(110)-oriented silicon with hydrogen surface termination outside the reaction site, band of the Ge-Si stretch of SiH bonded to two Cl and Ge (one mode per cell) at the reacting site after the step SiHCl3(g) → SiHCl2* + Cl* (at two bonded surface atoms (bare Ge and bare Ge)), supercell cross-section 1.3 nm²; r2SCAN+rVV10 (remark: not checked against measurements; the product may have lower forms); IR intensity per cell with the field normal to the surface 0.0 km/mol
α-cristobalite SiO2(101) surface with 4.9 single silanol groups per nm², band of the bend of OH bonded to Si (mixed with the Si-O stretch of OH bonded to Si; motion of the slab's own bonds; 2 modes per cell) at the reacting site before the step O-H* + HfCp2Me2 → O-Hf(C5H5)2Me* + CH4, supercell cross-section 1.6 nm²; DFT-PBEsol (remark: not checked against measurements); IR intensity per cell with the field normal to the surface 30 km/mol
hydroxylated monoclinic HfO2(-111), with 2.3 terminal OH and 2.3 bridging OH per nm², band of the symmetric In-C stretch of CH3 bonded to In (one mode per cell) at the reacting site after the step O-H* + InMe3 → O-InMe2* + CH4, 1.3 nm² cell; DFT-PBEsol (remark: not checked against measurements; another conformer than in r2SCAN+rVV10; noisy force constants; the product may have lower forms); IR intensity per cell with the field normal to the surface 21 km/mol
β-Si3N4(10-10) with 4.5 NH2 and 4.5 NH per nm², band of the Si-N stretch of NH2 bonded to Si (2 modes per cell) at the reacting site after the step N-H* + Hf(NMe2)4 → N-Hf(NMe2)3* + HNMe2, 1.3 nm² cell; DFT-PBEsol (remark: not checked against measurements; the product may have lower forms; rough, from few k-points); IR band intensity per simulation cell (sum over both field directions parallel to the surface) 23 km/mol
Ge(100)-(2×1), with one H on each dimer atom, band of the C-C stretch of CH3 bonded to C (mixed with the rock of CH3 bonded to C; the higher in wavenumber of 2 such; one mode per cell) at the reacting site after the step Ge-H* + Hf(NEtMe)4 → Ge-Hf(NEtMe)3* + HNEtMe, 1.3 nm² cell; DFT-PBEsol (remark: not checked against measurements; the product may have lower forms; rough, from few k-points); IR band intensity per simulation cell (sum over both field directions parallel to the surface) 1.7 km/mol
hexagonal-phase La2O3(0001), bare, band of the antisymmetric C-H stretch of CH3 bonded to Si (the lower in wavenumber of 2 such; 5 modes per cell) at the reacting site after the step SiMe3(NMe2) → SiMe3* + NMe2*, supercell cross-section 1.2 nm²; rev-vdW-DF2 (remark: not checked against measurements; the product may have lower forms); IR intensity per cell with the field normal to the surface 12 km/mol
bare (0001)-oriented Ru, band of the umbrella of CH3 bonded to three Ru (one mode per cell) at the reacting site after the step OMe* → O* + CH3* (earlier: OMe is adsorbed alone), supercell cross-section 1.0 nm²; r2SCAN+rVV10 (remark: not checked against measurements; the product may have lower forms); IR intensity per cell with the field normal to the surface 19 km/mol
amorphous InGaZnO4 slab bearing 6.9 OH per square nanometer of surface, band of the Mo-O stretch of O bonded to Ga and Mo (the lower in wavenumber of 2 such; one mode per cell) at the reacting site after the step O-MoO2Cl* + H2O → O-MoO2(OH)* + HCl (earlier: MoO2Cl2 binds at O-H and loses Cl as HCl), supercell cross-section 1.2 nm²; rev-vdW-DF2 (remark: not checked against measurements; one small patch, and a learned potential made the glass; the product may have lower forms); IR intensity per cell with the field normal to the surface 0.3 km/mol